Calculated properties

CH3CH(CH3)NH2 adsorbed on the Co/Si-terminated CoSi2(110) surface was studied in rev-vdW-DF2, where its closest N(ads)–Co(surf) contact equals 2.08 Å, its longest carbon-carbon bond length in the adsorbate equals 1.53 Å and its C–N bond length in the adsorbate equals 1.50 Å. Within HSE06, Ni on Zr's site in monoclinic ZrO2 (space group P21/c) (net spin 2 μB at charge -2 and 1 μB at charge -3) (remark: the host also self-traps holes; such energies were too low in their lab check) is found to have a vertical optical emission energy, defect to valence band, charge -3 before capture of 3.62 eV. A defect pair of hydrogen in an interstitial position and an arsenic-on-silicon substitution in 4H-carborundum (space group P6_3mc) (k-type Si site, M = 1 μB (q = +1), M = 0 μB (q = 0), metastable structure at q = 0) was studied in HSE06 (remark: one charge is never the lowest (negative U)), where its donor level (+/0) above Ev equals 1.32 eV and its donor level (+/0) below Ec equals 1.82 eV. Within ωB97M-V/SMD//B3LYP-D4, the aqueous oxidation of the Si-Sb bond of SiH2(OH)-SbH2 (a cluster model of antimony-doped silicon) by H2O2 with HCl (3 more explicit waters, c(etchant) = 1 mol/L, etchant preassembled, oxidation in multiple steps) (remark: this method missed its lab check; probably too high, as this functional overestimates saddles with a long O-O bond) is found to have a Δ‡G at 25 °C (greatest increase from the reactants or any preceding local minimum) of 95.7 kJ/mol and a log10 of the per-bond transition state theory rate in s⁻¹ at 25 °C with 1 M preformed etchant complex of -4.0. Within harmonic transition-state theory on RPBE//rev-vdW-DF2, the HfSi(210) surface reaction SiH3F* → SiH2F* + H* (Si-terminated slab, cell edges b < c < a) is found to have a log10 of the forward rate constant in s⁻¹ at 200 °C of 10.5, a log10 of the forward rate constant in s⁻¹ at 300 °C of 11.0, a log10 of the forward rate constant in s⁻¹ at 400 °C of 11.4, a log10 of the backward rate constant in site⁻¹ s⁻¹ at 300 °C and unit coverages of 12.7 and a log10 of the reactive sticking coefficient at 300 °C of -0.1. Within transition-state theory on r²SCAN+rVV10, the reaction Mg-O-H* + Zr(NMe2)4 → Mg-O-Zr(NMe2)3* + HNMe2 (next cycle's ligand exchange; following O-H* + MgCp2 → O-Mg(C5H5)* + CpH and then O-Mg(C5H5)* + H2O → O-Mg(OH)* + CpH; the grafted Mg is bonded to two O and one OH of the surface) on α-cristobalite SiO2(101) surface with 4.9 single silanol groups/nm² (simulation box cross-sectional area: 1.63 nm2) (remark: this method missed its lab check on barriers; a barrierless path may exist; a lower path may exist; the products lie above the transition state; the starting surface has a lower form) is found to have a lg(k/s⁻¹) for passage over the barrier from the adsorbed state at 100 °C of 8.9, a lg(k/s⁻¹) for passage over the barrier from the adsorbed state at 200 °C of 9.7, a lg(k/s⁻¹) for passage over the barrier from the adsorbed state at 300 °C of 10.2 and a lg(k/s⁻¹) for passage over the barrier from the adsorbed state at 400 °C of 10.5. Within LAK with a full core hole on r²SCAN geometries, an O atom (neighbours Ga at 1.85 Å (which has 4 O), Zn at 1.94 Å (4 O), Zn at 1.99 Å (4 O); 2.36 Å from the defect) at an O vacancy (charge +2; the missing O was bonded to 1 Ga and 2 Zn; nearest metals Zn at 2.0 Å, Zn at 2.7 Å, Ga at 2.7 Å, Zn at 2.8 Å and Zn at 3.0 Å) in amorphous Ga-Zn-O with Ga:Zn = 1:5 (broadened by 1 eV, energy scale aligned to the experimental peak of ZnO) (remark: not checked against measurements; a learned potential made the glass; includes a lasting rearrangement of the glass) is found to have an O K-edge XANES peak height (absolute cross section, peak 1 of 4) of 0.76 Mb, an absolute height of the 2nd of 4 peaks in the oxygen K-edge absorption spectrum of 0.78 Mb, an absolute height of the 3rd of 4 oxygen K-edge absorption peaks of 0.64 Mb and an O K-edge XAS peak cross-section (peak 4 of 4) of 0.52 Mb. Within rev-vdW-DF2, interstitial O beneath the Si-terminated (10-11) surface of hexagonal MoSi2 (1.4 O atoms/nm², lowest-energy site 2.15–4.3 Å below the surface) is found to have a maximum host-atom displacement of 0.45 Å and a host-lattice strain energy of 1.44 eV. A defect pair of a nitrogen-on-oxygen substitution and a magnesium-on-aluminum substitution in α-aluminum(III) oxide (charge +3, C1 symmetry, local vibrational mode: the 2nd highest of 2, an asymmetric O-N-O stretch) was studied in HSE06 at r²SCAN's lattice (remark: its lab check passed, but had no case like this), where its ν_harm equals 1059 cm^-1. Within ωB97X-D3(BJ), gas-phase silyl group transfer between Co(CH2CHCH2)(CO)3 and SiHCl3 producing Co(SiCl3)(CO)3 and CH3CHCH2 (remark: an atom bridges the metal and another atom in the product) is found to have a reaction entropy ΔSr (298 K, 1 bar) of 17.8 J/(mol K) and a ΔZPE_rxn of 0.7 kJ/mol. Within ωB97X-V, the transition state of the gas-phase abstraction Ni(tmeda)Cl2 + OH → Ni(CH3N(CH2)CH2CH2N(CH3)CH3)Cl2 + H2O (doublet path; tmeda: tetramethylethylenediamine) (remark: spin-contaminated) is found to have an unsigned imaginary frequency νi of 1303 cm^-1, a Ni–O distance for the extra bond between the two reactants of 1.86 Å, an order of the additional nickel-oxygen bond between the two reacting species from Mayer analysis of 0.72, a Hirshfeld charge of the first reactant fragment of 0.14 e and a summed atomic spin populations Σρ_spin of the reactant 1 fragment of 0.81. Within r²SCAN+rVV10, an antiparallel bilayer of H-WTe2 on PtS2 in AbC CbC stacking (registry given bottom first, anions in caps, strained to a shared lattice constant a) (remark: not checked against measurements) is found to have an energy relative to AbC AcA stacking of 101.80 meV per unit cell, a distance from the top atomic plane of the lower layer to the bottom atomic plane of the upper layer of 3.974 Å and a potential step (top vacuum minus bottom vacuum) of 132.2 mV. H-terminated Ge(111) (one H per top Ge atom) with 7.2 H per nm² replaced by Cl (periodic surface cell, 1.25 nm² in area) was studied in RPBE//r²SCAN+rVV10 (remark: r2SCAN+rVV10 missed its lab check on level shifts), where its E_vac(modified) − E_vac(unmodified), each relative to the potential deep in the slab equals 1.60 eV. Within r²SCAN+rVV10, the ligand transfer O* + SO2Cl2 → O-SO2Cl* + Cl*, which hands Cl to a top Y atom (originally bonded to 5 O) on clean (111) surface of bixbyite Y2O3 (periodic surface cell, 1.94 nm² in area) (remark: the saddle covers only a later part of the step) is found to have a Cl-Y separation at the saddle point (bond formed in the reaction) of 3.67 Å, a S-O separation at the saddle point (bond formed in the reaction) of 1.61 Å, an interatomic S-Cl distance in the activated complex (bond cleaved by the reaction) of 2.63 Å and a minimum possible magnitude of the TS imaginary frequency of 127 cm^-1. Within PBEsol on r²SCAN geometries, a silver-on-aluminum substitution in Ti2AlN (space group P6_3/mmc) (remark: not checked against measurements) is found to have a heat of solution of silver (references: bulk Ag and bulk Al) of 0.98 eV. 2H-WSe2:Sb (P63/mmc, [Sb] = 6.7×10²⁰ cm⁻³, 2.08% of Se sites) (non-SOC calculation, bulk layered phase, ordered array of charge-neutral dopants, undoped lattice constants from r2SCAN+rVV10) was studied in LAK on r²SCAN+rVV10 geometries (remark: not checked against measurements), where its depth of EF below the valence-band edge for rigid undoped-host bands with the same hole count equals 0.300 eV and its D(EF) for rigid bands of the pure host at matched hole density equals 5.2e+21 per eV per cm³. bond scission N2O* → NO* + N* on Mo(110) bearing 1.1 coadsorbed toluene per nm² (slab area 1.75 × 10⁻¹⁴ cm² per cell) was studied in rev-vdW-DF2 (remark: not checked against measurements; an adsorbed state may be short-lived; it may split as it lands), where its ΔE_rxn (species adsorbed separately) equals -2.64 eV. the reaction RuCp2(g) + SiCl4(g) + 7 H2(g) → RuSi(s) + 5 C2H4(g) + 4 HCl(g) was studied in RPBE//rev-vdW-DF2 (remark: this method missed its lab check, putting depositions too far uphill), where its Gibbs free energy change at 300 °C for gaseous reactants and products each at 1 bar equals 0.08 eV and its Gibbs free energy change at 400 °C for gaseous reactants and products each at 1 bar equals -0.12 eV. gaseous ScCl3 (name: scandium trichloride) was studied in G0W0@ωB97X-D3(BJ)//ωB97X-D3(BJ) (remark: not checked against measurements), where its electron binding energy of occupied level 1, numbered downward from the highest with degenerate levels taken together equals 11.8 eV, its electron binding energy of occupied level 2, numbered downward from the highest with degenerate levels taken together equals 12.4 eV, its electron binding energy of occupied level 3, numbered downward from the highest with degenerate levels taken together equals 13.0 eV, its electron binding energy of occupied level 4, numbered downward from the highest with degenerate levels taken together equals 13.5 eV and its electron binding energy of occupied level 5, numbered downward from the highest with degenerate levels taken together equals 24.5 eV. A Cl atom (in Cl5W; bonded to W; Cl-W 2.26 Å; one of 2 alike) of reacted WCl6 (split into Cl5W (on Hf and O) and Cl (on Hf)) on bare (-111) surface of monoclinic HfO2 (areal coverage of 0.76 per square nanometer) was studied in HSE06 ΔSCF on r²SCAN+rVV10 geometries (remark: not checked against measurements; other products may be lower; less sure, as electrons probably drifted into a level that the hole pulls down), where its Cl 2p3/2 BE shift (reference: Cl attached to W in WCl6 vapor) equals -1.08 eV. Within PBEsol on HSE06 geometries, a cobalt-on-titanium substitution in anatase (titanium(IV) oxide) (charge +2, spin 3/2, about C1 symmetry, nucleus: O with 3 Ti at 1.91 to 2.00 Å, 4.21 Å from the atom with the most spin, mean of 2 alike) (remark: a lower, rearranged state exists; another electronic state than HSE06's) is found to have a ¹⁷O isotropic hyperfine coupling constant of -1.66 MHz, a ¹⁷O anisotropic HFCC A_aniso (A∥ = A_iso + 2A_aniso) of -2.26 MHz and a site spin magnetisation (Voronoi-cell integration) of 0.042 electrons. Within DD-PBE0 on HSE06 geometries, a defect pair of a zinc-on-gallium substitution and an indium-on-gallium substitution in gallium mononitride (GaN) (charge 0, spin 1/2, about Cs symmetry, nucleus: Zn with 4 N at 1.98 to 2.13 Å, part of the defect, 2.13 Å from the atom with the most spin) (remark: the isotropic part lacks core polarization) is found to have an a_iso(⁶⁷Zn) of -44.6 MHz and an axial hyperfine parameter b(⁶⁷Zn) (where A∥ = a + 2b) of 7.03 MHz. Within r²SCAN+rVV10 on r²SCAN geometries, the recoil ejection of AlBr from the surface of initially bare Al(110), then modified (added Br: 2.2 per nm²) (kick along the outward normal to the group AlBr as a whole, which has 7 Al-Al bonds to the surface and whose Al lies 2.31 Å below the highest atom, 0.90 nm² cell at 0 K) (remark: the same calculation in r2SCAN missed its lab check on differences between elements' cohesive energies) is found to have a neutral AlBr removal energy at frozen geometry of 2.70 eV. a substrate-free ZrO2 film 6 cation layers thick, cut parallel to the (-111) plane of the monoclinic P21/c crystal (bare slab, 2 Lu_Zr + 1 V_O per 44 Å² cell, Lu in the middle layers) was studied in LDA on r²SCAN+rVV10 geometries (remark: not checked against measurements), where its solution energy of lutetium for host + bixbyite Lu2O3 → Lu-doped host + monoclinic ZrO2 equals 0.699 eV per Lu and its unsigned change in vacuum-level step relative to the undoped film equals 0.02 eV. the reaction Rh(Me-amd)(CO)2* → Rh(Me-amd)(CO)* + CO* on Rh(111) precovered with 5.1 C2H5 per nm² (1.57 nm² cell, Me-amd: N,N'-dimethylacetamidinate) was studied in r²SCAN+rVV10//rev-vdW-DF2 (remark: the same calculation in rev-vdW-DF2 missed its lab check on clean surfaces' barriers; a ligand is bound by another atom than usual; the slab's lower magnetic state isn't used), where its Ea from the adsorbed reactant equals 0.15 eV. Within r²SCAN on r²SCAN+rVV10 geometries, a surface N atom (bonded to 3 Si; 2.0 Å below the adsorbate-free surface's top heavy atom; N-Si 1.74 to 1.77 Å; one of 2 alike) beside reacted SiH4 (split into SiH3 (on N) and H (on Si)) on bare (10-10) face of beta-Si3N4 (areal coverage of 0.76 per square nanometer) (remark: other products may be lower) is found to have a Bader atomic charge q(N) in the electronic ground state of -2.32 e, a Bader charge on N in the core-hole state, including the charge of the hole of -1.74 e and a range (max − min) of N 1s shifts over like atoms in the initial-state approximation of 0.30 eV. An O atom (bonded to 2 In and 1 Zn; 3.77 Å from the defect) at interstitial H (charge +1; as a hydroxyl; nearest metals Zn at 2.3 Å, In at 2.4 Å, In at 2.4 Å, In at 2.6 Å and In at 3.7 Å) in amorphous In-Zn-O with In:Zn = 5:1 was studied in r2SCAN (remark: such values missed their lab check; a learned potential made the glass; the sign means little, as η is near 1), where its C_Q (e²qQ/h) of ¹⁷O equals -3.91 MHz and its asymmetry ηQ of the quadrupole coupling tensor equals 0.90. Within HSE06 ΔSCF on r²SCAN+rVV10 geometries, a surface Al atom (bonded to 3 N, and to C of the adsorbate; 0.1 Å above the adsorbate-free surface's top heavy atom) beside intact adsorbed AlEt3 on clean AlN(10-10) slab (areal coverage of 1.08 per square nanometer) (remark: its lab check passed, but had no case like this; partly dissociated, with a bond stretched by over 18%; at best metastable, as a reacted form is lower) is found to have an Al 2p3/2 chemical shift referenced to the substrate's own Al 2p3/2 line of 0.61 eV. Within r²SCAN ΔSCF on r²SCAN+rVV10 geometries, a C atom (bonded to N and 3 C; one of 2 alike) of intact adsorbed SiH2(NHtBu)2 on clean (001)-oriented C54 TiSi2 surface (areal coverage of 0.64 per square nanometer) (remark: not checked against measurements; the thin slab distorts; the surface is metastable, as it has a lower form; at best metastable, as a reacted form is lower) is found to have an initial-state part of the C 1s shift (relative to C bonded to N and 3 C in gaseous SiH2(NHtBu)2, after adding the adsorbate-free surface's work function) of 0.85 eV. Randomly distributed substitutional W on Al sites in scandium trialuminide (Al3Sc) (space group Pm-3m) (concentration 8% on the aluminum sublattice, 5.8 per 100 sites overall) was studied in r²SCAN on PBEsol geometries, where its DOS at EF equals 0.36 states/(eV atom). the ligand redistribution Ti(C2H5)2F2(g) + Zn(C2H5)2(g) → Ti(C2H5)3F(g) + Zn(C2H5)F(g) was studied in collision-limit rate theory on ωB97M-V//ωB97X-D3(BJ) (remark: not checked against measurements; no saddle was found, and the real rate may be far lower), where its log10 rate constant (upper bound, cm3 molecule-1 s-1, 100 °C, high-P limit) equals -24.5, its log10 rate constant (upper bound, cm3 molecule-1 s-1, 200 °C, high-P limit) equals -21.3, its log10 rate constant (upper bound, cm3 molecule-1 s-1, 300 °C, high-P limit) equals -19.2 and its log10 rate constant (upper bound, cm3 molecule-1 s-1, 400 °C, high-P limit) equals -17.7. GaAlAs2 (P-4m2) with Be on 6.25% of the Al sites (6.8×10²⁰ cm⁻³) (ordered alloy, periodic array of neutral dopants, at the undoped r2SCAN lattice, no spin-orbit coupling) was studied in LAK on r²SCAN geometries (remark: not checked against measurements), where its no. of itinerant holes per dopant atom equals 1.